Simulation summary

crystal & symmetry & functional & Bader charge of Ir [e] \\
\hline
Y3Ir & Pnma & r²SCAN & -3.25 \\